Formula  Case  Method  Remark  ω_max(Γ) [1/cm]
CsCl-type IrAl  -1.5% biaxial strain in the (001) plane  r2SCAN  without LO-TO splitting  304